DFT results

DFT-PBE predicts that a (100) slab of monoclinic WMoIn2As2 in C2/m, #12 (4.7-Å-thick slab) has a DOS near E_F (about ±0.2 eV) of 1.083 states/eV per atom. DFT (r2SCAN) predicts that tetragonal HfVSi in P4/nmm, #129 has a cell length a of 3.644 Å and a c of 7.145 Å. When HfVSi (P4/nmm) is measured, a = 3.662, c = 7.135 Å (PbFCl type). HSE03 predicts that the (110) surface of rock-salt SnSe in Fm-3m (10.5 Å film) has a calculated energy band gap of 0.0 eV. As measured, bulk SnSe (α, Pnma) has a band gap of 0.86 eV. DFT (r2SCAN) gives wurtzite CdS in P63mc a calculated energy band gap of 1.7 eV. In the lab, CdS (P63mc) shows a band gap of 2.41 eV (wurtzite, 300 K).